Calculated properties

* tetragonal ordered Al0.5In0.5O [No. 107]: HSE crystallographic density Dx 4.817 g cm⁻³, ⟨dNN⟩ 1.979 Å, mean bond length at the In site for 4-fold coordination 2.219 Å, mean bond length at the Al site for 4-fold coordination 1.899 Å
* tetragonal KNa2O4P [No. 121]: r²SCAN crystallographic density Dx 2.702 g cm⁻³, ⟨dNN⟩ 1.890 Å, a 5.585 Å, c 7.095 Å, average of the 4 shortest interatomic distances from the K site 2.814 Å